compound & symmetry & system & functional & remark & result \\
\hline
In2O3 (Ia-3) with S on 2.08% of the O sites (9.5×10²⁰ cm⁻³) & - & periodic array of neutral dopants, at the undoped r2SCAN lattice, no spin-orbit coupling & r²SCAN & the same calculation in HSE06 missed its lab check; other states lie between the host-like edges & computed change in the band gap on doping (between the host-like band edges) 0.105 eV \\
gaseous MoCl4(NH2) & - & name: amidotetrachloromolybdenum & binary-encounter-Bethe (BEB) theory on Hartree-Fock orbitals with an ωB97M-V threshold & not checked against measurements; its ionization threshold is unsure & electron-impact ionization rate coefficient (Maxwellian electrons, kT = 2 eV) 2.8e-16 m³/s; electron-impact ionization rate coefficient (Maxwellian electrons, kT = 3 eV) 2.8e-15 m³/s \\
ordered In0.25Al0.75P & P-43m & Sn_P, ordered alloy & r²SCAN & the spin is unsure & unpaired electrons (charge 0) 1; unpaired electrons (charge -1) 0.0; local moment on the Sn atom (charge 0, in its PAW sphere) 0.22 μB \\
wurtzite GaN & P6_3mc & Pd_Ga, charge +1, spin 1, about C3v symmetry, nucleus: Ga with 4 N at 1.93 to 1.98 Å, 3.18 Å from the atom with the most spin, mean of 3 alike & HSE06 & - & quadrupole coupling eQVzz/h of ⁶⁹Ga 14.1 MHz; field-gradient asymmetry η 0.38; net spin on the atom (in its Voronoi cell) -0.001 electrons; net s spin on the atom (in its PAW sphere) -0.002 electrons; net p spin on the atom (in its PAW sphere) -0.004 electrons; net d spin on the atom (in its PAW sphere) 0.003 electrons \\